Simulation summary

compound	symmetry	functional	remark	ΔE_mix vs. Cmcm AgSb and Cmcm CuSb [meV/atom]
monoclinic CuAgSb2	Pm	r2SCAN-L	doubtful: it includes the strain energy of another functional's geometry	32.60